reaction Ru(CH2CHCHCH2)(PhEt)* → Ru(cyclo[C(CHCH3)CHCHCHCHCH])(CH2CHCHCH2)* + H* on Ru(0001) precovered with 1.3 PhEt per nm², 1.59 nm² cell, PhEt: ethylbenzene by rev-vdW-DF2 (remark: this method missed its lab check on clean surfaces' barriers) → activation energy from the adsorbed reactant 0.40 eV, apparent activation barrier, referenced to the gas-phase reactant -2.21 eV, change in apparent activation energy relative to the clean surface, both measured from the gas phase 0.72 eV
the reaction cyclo[CH(O)CHCHCHCH]* → (Cp)* + O* on Mo(321) by RPBE//rev-vdW-DF2 → activation energy from the adsorbed reactant 0.25 eV
elementary step CH2N* + * → HCN* + H* on tetragonal MoSi2(112) with Si termination by optB88-vdW//rev-vdW-DF2 (remark: the same calculation in rev-vdW-DF2 missed its lab check; the barrier may be too low, as DFT didn't follow the whole path) → activation energy from the adsorbed reactant 1.32 eV
CH2CHCH2(a) → CH2CCH2(a) + H(a) on the Ir(211) facet by RPBE//rev-vdW-DF2 → activation energy from the adsorbed reactant 0.81 eV
the reaction Rh(CH2CHCHCH)(Cp)* → Rh(Cp)* + CH2CHCHCH* on Rh(111) by optB88-vdW//rev-vdW-DF2 (remark: the same calculation in rev-vdW-DF2 missed its lab check) → activation energy from the adsorbed reactant 0.20 eV